First-principles data

Crystal & Symmetry & System & Method & Result \\
\hline
LuGa2AlO6 & Cm & ε_biax = -3% in the (001) plane & PBE & cell volume per atom 11 Å³/atom \\
W2MoO9 & Cmmm & uniaxial strain ε = +1.2% along [010] & PBEsol & a 7.388 Å; unit-cell parameter b 12.95 Å; unit-cell parameter c 3.801 Å; D_calc 5.549 g/cm³; mean nearest-neighbour distance 1.904 Å; shortest center-to-vertex distance in the W coordination polyhedron 1.900 Å \\